DFT results

| Formula | Symmetry | Theory | Result |
|---|---|---|---|
| Pd3Zn | R-3m | r²SCAN | DOS within ~0.4 eV of EF 0.828 states/eV per atom |
| ordered InGaGeTe0.5Se2.5 | Amm2 | GGA-PBEsol | DOS within ~0.4 eV of EF 0.292 states/eV per atom; Γ-point frequency of the computational cell's topmost phonon branch 173.1 cm-1 |
| In3Ga3N5As | P3m1 | HSE06 | DOS within ~0.4 eV of EF 0.101 states/eV per atom |
| Ti3MoW2Ge2Si | Amm2 | r2SCAN-L | DOS within ~0.4 eV of EF 0.750 states/eV per atom; Ti3Mo3Ge2Si–Ti3W3Ge2Si mixing energy (P-62m endmembers as reference) -1.386 meV atom⁻¹ |